Q: What does PET-MAD-S 1.6 (machine-learned potential) give for Ra2AsI (R-3m)?
A: The enthalpy of formation is -1.58 eV atom⁻¹.

Task: estimate the GGA-PBEsol result for the (110) surface of V2Fe3Al (#123) (8.0 Å film).
Answer: mean density of states in a window of roughly ±0.2 eV centred on E_F 0.804 states/eV per atom and maximum spin magnetic moment on a single atom 0.000 μB

Task: estimate the r²SCAN result for TiPd7 (#139) (remark: doubtful).
Answer: mean density of states in a window of roughly ±0.4 eV centred on E_F 0.760 states/eV per atom

Q: What does rMS-RPBEl give for CoPdNi2 (#119)?
A: The total magnetic moment per atom is 0.91 μ_B/atom.

Task: estimate the r²SCAN result for a Hg dopant on a Zn site (Hg_Zn) (site 2 of 2) in Zn3V2O8 (#64) (1 in 6).
Answer: substitutional energy 3.28 eV

Task: estimate the PBEsol+SOC result for a neutral N monovacancy (V_N) in RbC2N2I3 (#59) (32-atom cell) (remark: doubtful: differences from other cells or methods may come from unequal k-meshes, smearings or other settings).
Answer: maximum spin magnetic moment on a single atom 0.401 μB

Task: estimate the WC result for the (100) surface of Co3Ag2Al (#12) (4.1 Å film).
Answer: total magnetic moment per atom 0.82 μ_B/atom

Task: estimate the HSE result for a Lu dopant on a Nb site (Lu_Nb) in Nb3Au (#223) (1 in 24).
Answer: mean density of states in a window of roughly ±0.4 eV centred on E_F 0.896 states/eV per atom